1. NaTa2CN2 in P-3m1: r2SCAN meta-GGA energy width of the hyperbolic regime 0.50 eV, chroma √(a*² + b*²) 22, L* 73, a* (+ red, − green) -1, CIELAB b* 22, smallest principal plasma frequency ħω_p 1.20 eV
2. AlIn3Li4Ge4 in #215, carriers: holes: PBEsol, with the gap widened to HSE06's high-frequency dielectric constant with the band gap corrected to the HSE06 value 20.7, static dielectric constant with the band gap corrected to the HSE06 value 26.0